DFT results

| Formula | Space group | Method | Remark | Highest Γ-point phonon frequency [cm-1] |
|---|---|---|---|---|
| ordered Mg0.2Cd0.8S | #160 | r2SCAN | without LO-TO splitting | 372 |